First-principles data

MoWN$_{2}$ (P$\bar{6}$m2), P$\bar{6}$m2 ordering, 25% unlike pairs | LAK (remark: doubtful: it includes the strain energy of another functional's geometry) | total energy with respect to the P$\bar{6}$m2 configuration with 8% unlike-atom pairs -22.21 meV atom⁻¹